- vacancy-ordered double perovskite cesium tin(IV) bromide: DD-PBE0 calculated energy gap 3.69 eV